r2SCAN+rVV10 gives rhombohedral Sn₂SeI₂ (space group R-3m) a mass density of 5.47 g/cm³, a decomposition energy (negative if stable) of 29 meV atom⁻¹ and a cohesive energy per atom of 2.98 eV/atom.
DFT-r2SCAN predicts that orthorhombic VNi₂Ir (space group Pmmn) has a maximum local magnetic moment of 0.12 Bohr magnetons, a volume magnetization μ_0M of 0.02 T and a magnitude of the spin polarisation of the Fermi-level density of states of 20 %.
As measured, LaNi2 (phase not stated) has a formation enthalpy of -59.9 kJ/mol. DFT-PBE gives tetragonal LaNi₂ (space group I4₁/amd) a ΔH_f of -0.32 eV/atom.
PBE, from the optical spectrum predicts that BaSi3 (space group P63/mmc) (wavelength: 633, thickness: 10) has a ħω_p (Drude) of 5.90 eV.
DFT-r2SCAN gives NaCd4As3 (space group R-3m) a mass density of 5.89 g/cm³, a decomposition energy (negative if stable) of -9 meV atom⁻¹, a cohesive energy per atom of 2.06 eV/atom and a DOS at the Fermi level of 0.00 per eV per atom.
DFT-r2SCAN gives tetragonal Hf₃CuH₄ (space group P4/mmm) a ΔH_f of -0.43 eV/atom.
DFT-r2SCAN predicts that antifluorite Mg2Ge (space group Fm-3m) has a theoretical Kane energy parameter of the lowest vertical band-to-band transition of 14.91 eV.
As measured, AgI (phase not stated) has a band gap of 2.8 eV (direct). derived from HSE06+D3 and from r2SCAN's bands fitted to HSE06's (with spin-orbit coupling) predicts that AgI-IV has a theoretical band gap in the presence of spin-orbit coupling of 1.94 eV.
DFT-r2SCAN gives CsBaLuF6 (space group R3) an ion-clamped dielectric constant of 2.03, a frequency of the lowest Γ-point optical mode of 3 cm-1 and a frequency of the highest optical mode at the Γ point (LO–TO splitting included) of 515 cm-1.
optB86b-vdW gives tetragonal Li₃CuCl₂ (space group P4/nmm) a volume per atom of 16.7 Å^3/atom.
r2SCAN+rVV10 gives trigonal Lu₃H₄Br₂ (space group P-3m1) a net magnetization of 0.00 μB/atom.
r2SCAN+rVV10 gives FeAuSe2 (space group I-42d) a ΔH_f of -0.14 eV/atom.